According to r²SCAN, Ba₂Mg₅In₅ (Pmmm, No. 47) has a states at the Fermi level per eV per atom of its element (Ba 5d) of 0.65, a states at the Fermi level per eV per atom of its element (In 5s) of 0.079 and a states at the Fermi level per eV per atom of its element (In 5p) of 0.47.
According to r²SCAN, SnV₂O₆ (C2/m, No. 12) has a states at the Fermi level per eV per atom of its element (Sn 5s) of 0.035, a states at the Fermi level per eV per atom of its element (Sn 5p) of 0.018, a states at the Fermi level per eV per atom of its element (V 3d) of 0.61 and a states at the Fermi level per eV per atom of its element (O 2p) of 0.058.
At the r²SCAN level, MoNi₅Zn₄ (P4/mmm, No. 123) shows a states at the Fermi level per eV per atom of its element (Mo 4d) of 0.93, a states at the Fermi level per eV per atom of its element (Ni 3d) of 0.45 and a states at the Fermi level per eV per atom of its element (Zn 3d) of 0.011.
At the r²SCAN level, V₆Ga₂N (I4/mmm, No. 139) shows a states at the Fermi level per eV per atom of its element (V 3d) of 0.78, a states at the Fermi level per eV per atom of its element (Ga 4s) of 0.011, a states at the Fermi level per eV per atom of its element (Ga 4p) of 0.14 and a states at the Fermi level per eV per atom of its element (N 2p) of 0.10.
At the r²SCAN level, Ca₄AlGe₃ (Pmm2, No. 25) shows a states at the Fermi level per eV per atom of its element (Ca 3d) of 0.23, a states at the Fermi level per eV per atom of its element (Al 3p) of 0.34, a states at the Fermi level per eV per atom of its element (Ge 4s) of 0.014 and a states at the Fermi level per eV per atom of its element (Ge 4p) of 0.15.
According to r²SCAN, SrMg₂Si (P4/nmm, No. 129) has a states at the Fermi level per eV per atom of its element (Sr 4d) of 0.22 and a states at the Fermi level per eV per atom of its element (Si 3p) of 0.040.
At the r²SCAN level, YFe₄Sb₂ (P4₂/mnm, No. 136) shows a states at the Fermi level per eV per atom of its element (Y 4d) of 0.48, a states at the Fermi level per eV per atom of its element (Fe 3d) of 0.69, a states at the Fermi level per eV per atom of its element (Sb 5s) of 0.012 and a states at the Fermi level per eV per atom of its element (Sb 5p) of 0.16.
According to r²SCAN, Mg₃Pd₂In₄ (C2/m, No. 12) has a states at the Fermi level per eV per atom of its element (Pd 4d) of 0.14, a states at the Fermi level per eV per atom of its element (In 5s) of 0.072 and a states at the Fermi level per eV per atom of its element (In 5p) of 0.48.
At the r²SCAN level, Sr₃Pt₃Zn (Cmcm, No. 63) shows a states at the Fermi level per eV per atom of its element (Sr 4d) of 0.37, a states at the Fermi level per eV per atom of its element (Pt 5d) of 0.19 and a states at the Fermi level per eV per atom of its element (Zn 3d) of 0.009.
At the r²SCAN+rVV10 level, HgSbAs (P3m1) shows a states at the Fermi level per eV per atom of its element (Hg 5d) of 0.008, a states at the Fermi level per eV per atom of its element (Sb 5s) of 0.041, a states at the Fermi level per eV per atom of its element (Sb 5p) of 0.30, a states at the Fermi level per eV per atom of its element (As 4s) of 0.029 and a states at the Fermi level per eV per atom of its element (As 4p) of 0.26.
At the r²SCAN level, BaSr₂Ga₂Ge₂ (Immm, No. 71) shows a states at the Fermi level per eV per atom of its element (Ba 5d) of 0.51, a states at the Fermi level per eV per atom of its element (Sr 4d) of 0.27, a states at the Fermi level per eV per atom of its element (Ga 4s) of 0.033, a states at the Fermi level per eV per atom of its element (Ga 4p) of 0.20, a states at the Fermi level per eV per atom of its element (Ge 4s) of 0.002 and a states at the Fermi level per eV per atom of its element (Ge 4p) of 0.15.
At the r²SCAN level, Zr₃InN (Pmmm, No. 47) shows a states at the Fermi level per eV per atom of its element (Zr 4d) of 0.90, a states at the Fermi level per eV per atom of its element (In 5s) of 0.015, a states at the Fermi level per eV per atom of its element (In 5p) of 0.21 and a states at the Fermi level per eV per atom of its element (N 2p) of 0.055.
According to r²SCAN, Ca₂NiPd₄Ge₃ (P4̄m2, No. 115) has a states at the Fermi level per eV per atom of its element (Ca 3d) of 0.34, a states at the Fermi level per eV per atom of its element (Ni 3d) of 1.33, a states at the Fermi level per eV per atom of its element (Pd 4d) of 0.39, a states at the Fermi level per eV per atom of its element (Ge 4s) of 0.056 and a states at the Fermi level per eV per atom of its element (Ge 4p) of 0.64.
At the r²SCAN level, Hf₂Rh₆B (Fm3̄m, No. 225) shows a states at the Fermi level per eV per atom of its element (Hf 5d) of 0.12, a states at the Fermi level per eV per atom of its element (Rh 4d) of 0.81 and a states at the Fermi level per eV per atom of its element (B 2p) of 0.076.
At the r²SCAN level, Y2Rh (C2/m) shows a states at the Fermi level per eV per atom of its element (Y 4d) of 0.94 and a states at the Fermi level per eV per atom of its element (Rh 4d) of 0.25.
According to r²SCAN, Sc₃Ni₃In (Cmcm, No. 63) has a states at the Fermi level per eV per atom of its element (Sc 3d) of 0.58, a states at the Fermi level per eV per atom of its element (Ni 3d) of 0.45, a states at the Fermi level per eV per atom of its element (In 5s) of 0.017 and a states at the Fermi level per eV per atom of its element (In 5p) of 0.47.
According to r²SCAN, HoTl (Pm3̄m, No. 221) has a states at the Fermi level per eV per atom of its element (Ho 5d) of 1.01, a states at the Fermi level per eV per atom of its element (Tl 6s) of 0.058 and a states at the Fermi level per eV per atom of its element (Tl 6p) of 0.27.
According to r²SCAN, Ag4AlSn (P4/mmm) has a states at the Fermi level per eV per atom of its element (Ag 4d) of 0.034, a states at the Fermi level per eV per atom of its element (Al 3p) of 0.25, a states at the Fermi level per eV per atom of its element (Sn 5s) of 0.091 and a states at the Fermi level per eV per atom of its element (Sn 5p) of 0.40.
At the r²SCAN+rVV10 level, Ta₂WTe₂Se₄ (P3m1, No. 156) shows a states at the Fermi level per eV per atom of its element (Ta 5d) of 0.96, a states at the Fermi level per eV per atom of its element (W 5d) of 0.38, a states at the Fermi level per eV per atom of its element (Te 5s) of 0.002, a states at the Fermi level per eV per atom of its element (Te 5p) of 0.053 and a states at the Fermi level per eV per atom of its element (Se 4p) of 0.12.
At the r²SCAN level, MgPt2Ag (I4/mmm) shows a states at the Fermi level per eV per atom of its element (Pt 5d) of 0.31 and a states at the Fermi level per eV per atom of its element (Ag 4d) of 0.069.
According to r²SCAN, TiCuAl₂ (P4/mmm, No. 123) has a states at the Fermi level per eV per atom of its element (Ti 3d) of 1.26, a states at the Fermi level per eV per atom of its element (Cu 3d) of 0.077 and a states at the Fermi level per eV per atom of its element (Al 3p) of 0.21.
At the r²SCAN level, Na₄Np₃ZrS₈ (R3̄m, No. 166) shows a states at the Fermi level per eV per atom of its element (Np 6d) of 0.20, a states at the Fermi level per eV per atom of its element (Np 5f) of 0.16, a states at the Fermi level per eV per atom of its element (Zr 4d) of 1.09 and a states at the Fermi level per eV per atom of its element (S 3p) of 0.044.
At the r²SCAN level, PtAg₂Au₆ (C2/m, No. 12) shows a states at the Fermi level per eV per atom of its element (Pt 5d) of 0.44, a states at the Fermi level per eV per atom of its element (Ag 4d) of 0.047 and a states at the Fermi level per eV per atom of its element (Au 5d) of 0.092.
At the r²SCAN level, K₃Pd₂H₄ (Cmcm, No. 63) shows a states at the Fermi level per eV per atom of its element (Pd 4d) of 0.11 and a states at the Fermi level per eV per atom of its element (H 1s) of 0.075.
According to r²SCAN, Sc3CuIn2 (P4/mmm) has a states at the Fermi level per eV per atom of its element (Sc 3d) of 0.81, a states at the Fermi level per eV per atom of its element (Cu 3d) of 0.12, a states at the Fermi level per eV per atom of its element (In 5s) of 0.022 and a states at the Fermi level per eV per atom of its element (In 5p) of 0.20.
According to r²SCAN, Ti₅Si₂Sb₂ (Cmce, No. 64) has a states at the Fermi level per eV per atom of its element (Ti 3d) of 0.98, a states at the Fermi level per eV per atom of its element (Si 3p) of 0.082, a states at the Fermi level per eV per atom of its element (Sb 5s) of 0.010 and a states at the Fermi level per eV per atom of its element (Sb 5p) of 0.10.
According to r²SCAN, LaCoAl (C2/m, No. 12) has a states at the Fermi level per eV per atom of its element (La 5d) of 0.35, a states at the Fermi level per eV per atom of its element (La 4f) of 0.087, a states at the Fermi level per eV per atom of its element (Co 3d) of 0.80 and a states at the Fermi level per eV per atom of its element (Al 3p) of 0.50.
According to r²SCAN, Sc₄SiAsS₂ (P2/m, No. 10) has a states at the Fermi level per eV per atom of its element (Sc 3d) of 0.38, a states at the Fermi level per eV per atom of its element (Si 3p) of 0.10, a states at the Fermi level per eV per atom of its element (As 4s) of 0.002, a states at the Fermi level per eV per atom of its element (As 4p) of 0.061 and a states at the Fermi level per eV per atom of its element (S 3p) of 0.044.
According to r²SCAN, DyNiIn₂ (Cmcm, No. 63) has a states at the Fermi level per eV per atom of its element (Dy 5d) of 0.67, a states at the Fermi level per eV per atom of its element (Ni 3d) of 0.31, a states at the Fermi level per eV per atom of its element (In 5s) of 0.025 and a states at the Fermi level per eV per atom of its element (In 5p) of 0.26.
At the r²SCAN level, ScRhIrIn (F4̄3m, No. 216) shows a states at the Fermi level per eV per atom of its element (Sc 3d) of 0.13, a states at the Fermi level per eV per atom of its element (Rh 4d) of 0.31, a states at the Fermi level per eV per atom of its element (Ir 5d) of 0.17, a states at the Fermi level per eV per atom of its element (In 5s) of 0.006 and a states at the Fermi level per eV per atom of its element (In 5p) of 0.12.
At the r²SCAN level, Y4Al3Si (Imm2) shows a states at the Fermi level per eV per atom of its element (Y 4d) of 0.72, a states at the Fermi level per eV per atom of its element (Al 3p) of 0.24 and a states at the Fermi level per eV per atom of its element (Si 3p) of 0.11.
According to r²SCAN, Mg3RuPd2In3 (P-62m) has a states at the Fermi level per eV per atom of its element (Ru 4d) of 0.57, a states at the Fermi level per eV per atom of its element (Pd 4d) of 0.14, a states at the Fermi level per eV per atom of its element (In 5s) of 0.066 and a states at the Fermi level per eV per atom of its element (In 5p) of 0.45.